First-principles data

transition-state theory on rev-vdW-DF2//r²SCAN+rVV10 run on bare ruthenium(0001), reaction SiMe3(NEt2) → C7H18NSi* + H* (by C-H scission; SiMe3(NEt2) = (diethylamino)trimethylsilane), 10 Pa gas pressure, 1.01 nm² cell (remark: this method missed its lab check on sticking probabilities) finished: activation energy for reaction out of the adsorbed state from the Arrhenius equation at 250 °C = 0.29 eV, log10(k/s⁻¹) from the adsorbed state at 250 °C = 9.1, log10 of the reverse rate constant in s⁻¹ at 250 °C = 3.2, log10 of the reactive sticking coefficient at 250 °C = -0.7
r²SCAN+rVV10 run on free-standing (001) slab of tetragonal (P42/nmc) HfO2 with 6 cation layers, hkl in the 3.6 × 3.6 × 5.2 Å cell setting, 1×2 surface supercell, pristine surfaces (remark: not checked against measurements; it may have no barrier to the lower form; only metastable) finished: out-of-plane distance between metal-ion layers 1 and 2, numbered from each free surface and averaged over the two = 2.625 Å, out-of-plane distance between metal-ion layers 2 and 3, numbered from each free surface and averaged over the two = 2.603 Å, out-of-plane distance between metal-ion layers 3 and 4, numbered from each free surface and averaged over the two = 2.596 Å
transition-state theory on optB88-vdW//r²SCAN+rVV10 run on a-Al2O3 with a surface OH coverage of 7.2 per nm², reaction O-[C2H6ClSi]* + MoCl5 → O-MoCl4* + [C2H6ClSi]Cl at a full inhibitor layer of dichlorodimethylsilane (bound by SiMe2Cl2 + H* → SiC2H6Cl* + HCl; 3.6 per nm²), 10 Pa gas pressure, 1.11 nm² cell (remark: not checked against measurements; from a constrained structure, not a true saddle; one patch of a glass that a learned potential made; the slab has a lower form; with estimated vibrations) finished: activation energy for reaction out of the adsorbed state from the Arrhenius equation at 400 °C = 3.35 eV, log10(k/s⁻¹) from the adsorbed state at 400 °C = -14.8, log10 of the reactive sticking coefficient at 400 °C = -27.4
transition-state theory on rev-vdW-DF2//r²SCAN+rVV10 run on bare anatase TiO2(101), etch step *TiF2 + HF(g) → *TiF2-F + H (on 1 O) (HF splitting its H-F bond; once the site has reacted with 2 HF), 1.16 nm² supercell (remark: not checked against measurements; a lower path may exist) finished: base-10 logarithm of the forward rate per unoccupied site in s⁻¹, from the gas at 1 Torr, 25 °C = 3.7, base-10 logarithm of the forward rate per unoccupied site in s⁻¹, from the gas at 1 Torr, 250 °C = 3.1, base-10 logarithm of the forward rate per unoccupied site in s⁻¹, from the gas at 1 Torr, 600 °C = 2.9, log10 of the kinetic constant in s⁻¹ for the adsorbed molecule passing over the barrier at 25 °C = 4.3, log10 of the kinetic constant in s⁻¹ for the adsorbed molecule passing over the barrier at 250 °C = 7.8, log10 of the kinetic constant in s⁻¹ for the adsorbed molecule passing over the barrier at 600 °C = 9.7
HSE run on diamond cubic Si (Fd-3m), interstitial Ti, charge +1, spin 3/2, about Td symmetry finished: sum of Si atomic spin populations = 1.37 electrons, sum of Ti atomic spin populations = 1.63 electrons
r²SCAN run on amorphous InGaZnO4 of low density (5.24 g/cm³), In atom (bonded to 5 O; to 6 O without the defect; 3.39 Å from the defect) at an O vacancy (charge +2; the missing O was bonded to 1 Ga and 2 Zn; nearest metals Zn at 2.1 Å, Zn at 3.1 Å, Zn at 3.3 Å, Zn at 3.4 Å and In at 3.4 Å) (remark: not checked against measurements; a learned potential made the glass; includes a lasting rearrangement of the glass; without the cell's charged background, about 0.2 eV higher per unit of positive charge; with the core hole its sign may differ) finished: In 1s BE shift (initial state only) vs. mean In BE of the defect-free film = 0.81 eV, initial-state In 1s core-level binding energy shift relative to the same atom in the defect-free structure = 0.30 eV
r²SCAN run on amorphous GaZnO_x (Ga/Zn = 1/2), Zn atom (neighbours O at 1.93, 1.95, 2.00 and 2.09 Å; nearest metal Zn at 2.91 Å; 2.7 Å from the defect) at interstitial H (charge 0; as H on metal; nearest metals Zn at 1.6 Å, Zn at 1.7 Å, Ga at 2.6 Å, Zn at 2.7 Å and Zn at 2.9 Å) (remark: a learned potential made the glass; the structure isn't a minimum in HSE06; the isotropic part lacks core polarization; this form is never the stable one in HSE06) finished: Fermi contact term a_iso for ⁶⁷Zn = -12.7 MHz, smallest-magnitude principal component of the zinc-67 hyperfine interaction = -11.6 MHz, principal ⁶⁷Zn hyperfine coupling constant of intermediate magnitude = -11.7 MHz, principal value of A(⁶⁷Zn) with the largest magnitude = -14.8 MHz
rev-vdW-DF2//r²SCAN+rVV10 run on TiN(111) capped by 1 ML O in the next-layer N positions, with one in three O bearing H, reaction O-H* + MoF6 → O-MoF5* + HF, surface cell area 0.93 nm² (remark: r2SCAN+rVV10 missed its lab check on barriers) finished: transition-state energy relative to the separated reactants = -0.45 eV
r²SCAN+rVV10 on rescaled rev-vdW-DF2 geometries run on substitutional W at the Pt site 1.0 Å below the Si-terminated PtSi(011) surface, axes chosen so that b < a < c (remark: the same calculation in rev-vdW-DF2 missed its lab check on pure metals) finished: energy to replace one platinum atom with tungsten using the elemental solids as reservoirs = 2.17 eV, E_seg (vs. equivalent site 4.0 Å deep, negative when this site is preferred) = 0.59 eV
ωB97M-V//r²SCAN+rVV10 run on F2/β-Si3N4(0001) adsorption system with site densities of 6.0 per nm² for OH and 6.0 per nm² for NH, molecular adsorbate, areal density 0.67 nm⁻² (remark: not checked against measurements; the surface is metastable, as it has a lower form; at best metastable, as a reacted form is lower in r2SCAN+rVV10) finished: electronic adsorption energy ΔE_ads, exothermic negative = -0.09 eV
CCSD(T) with measured sublimation enthalpies run on reaction MoI4(g) + 4/3 BH3(g) → Mo(s) + 4/3 BI3(g) + 2 H2(g), per Mo atom deposited finished: ΔHr at 298 K = -2.08 eV
ωB97X-D3(BJ) run on gaseous AsH2(OH)⁻, doublet, anion of: hydroxyarsine (remark: more diffuse functions might bind the anion more; the ion is at best metastable) finished: distance from central As to ligand H = 1.522 Å, As-O internuclear distance = 2.123 Å, ∠H–As–H = 94 deg, smallest H–As–O bond angle = 85 deg, largest H–As–O bond angle = 89 deg